BiMoS$_3$ (P1, No. 1) by r2SCAN+rVV10 -> average volume per atom 23 Å³ per atom
GeSi$_2$Te$_5$ (C2/m, No. 12) by r2SCAN+rVV10 -> average volume per atom 32 Å³ per atom
Sc$_2$Be$_2$C$_2$S (R-3m, No. 166) by DFT-r2SCAN -> average volume per atom 12 Å³ per atom
BaHfAl (Pmmm, No. 47) by DFT-r2SCAN -> average volume per atom 35 Å³ per atom
Mn$_8$Cu$_3$Ga$_5$ (P4/mmm, No. 123) by DFT-r2SCAN -> average volume per atom 14 Å³ per atom
Ga$_2$V$_3$S$_6$ (R32, No. 155) by rev-vdW-DF2 -> average volume per atom 18 Å³ per atom
TbTiTaN$_4$ (P2$_1$/c, No. 14) by DFT-r2SCAN -> average volume per atom 12 Å³ per atom
Bi$_2$IrVTe$_6$ (Pmn2$_1$, No. 31) by r2SCAN+rVV10 -> average volume per atom 29 Å³ per atom
WMoO$_3$ (R-3, No. 148) by r2SCAN+U -> average volume per atom 12 Å³ per atom
Ni$_3$Si$_2$Te$_2$ (R-3m, No. 166), spin-paired calculation by r2SCAN+rVV10 -> average volume per atom 16 Å³ per atom
K$_3$BaNb$_2$As$_4$ (Cm, No. 8) by DFT-r2SCAN -> average volume per atom 32 Å³ per atom
Ge$_3$WN$_4$ (C2/c, No. 15) by DFT-r2SCAN -> average volume per atom 13 Å³ per atom
YNiSi (P-6m2, No. 187) by DFT-PBEsol -> average volume per atom 17 Å³ per atom
YCoB$_2$O$_6$ (Pbcn, No. 60) by r2SCAN+U -> average volume per atom 9 Å³ per atom
Cu3NiO6 (C2/m) by DFT-HSE06 -> average volume per atom 10 Å³ per atom
CdSiN$_2$ (I-42d, No. 122) by DFT-r2SCAN -> average volume per atom 12 Å³ per atom
SrFe$_2$O$_3$(OH)$_2$·9H$_2$O (P-1, No. 2) by r2SCAN+rVV10 -> average volume per atom 8 Å³ per atom
Sn$_2$Sb$_2$Te$_5$ (P-3m1, No. 164) by r2SCAN+rVV10 -> average volume per atom 32 Å³ per atom
CrNiSi$_2$ (C2/m, No. 12) by DFT-r2SCAN -> average volume per atom 13 Å³ per atom
Co$_3$Si$_5$ (R-3m, No. 166) by DFT-r2SCAN -> average volume per atom 12 Å³ per atom
CoGa$_2$VTe$_6$ (P2/m, No. 10) by r2SCAN+rVV10 -> average volume per atom 26 Å³ per atom
Mn$_3$MoO$_6$ (R-3, No. 148) by r2SCAN+U -> average volume per atom 12 Å³ per atom
Cs3Fe2GaO6 (P21) by DFT-r2SCAN -> average volume per atom 18 Å³ per atom
YBi$_2$SbTe$_6$ (R-3m, No. 166) by r2SCAN+rVV10 -> average volume per atom 34 Å³ per atom
AgTaSb$_2$Te$_6$ (P-1, No. 2) by r2SCAN+rVV10 -> average volume per atom 29 Å³ per atom
Sc$_2$InO$_2$ (I4/mmm, No. 139) by DFT-r2SCAN -> average volume per atom 17 Å³ per atom
Al$_2$WO$_5$ (P2$_1$/c, No. 14) by DFT-HSE06 -> average volume per atom 9 Å³ per atom
ScIn$_3$O$_6$ (P1, No. 1) by DFT-r2SCAN -> average volume per atom 13 Å³ per atom
TaNbGe$_2$As$_6$ (Cm, No. 8) by r2SCAN+rVV10 -> average volume per atom 20 Å³ per atom
GeAs$_2$S (R3m, No. 160) by rev-vdW-DF2 -> average volume per atom 22 Å³ per atom
Sc$_7$N (P2$_1$, No. 4) by DFT-r2SCAN -> average volume per atom 22 Å³ per atom
La2Ni17 (P6/mmm) by DFT-r2SCAN -> average volume per atom 13 Å³ per atom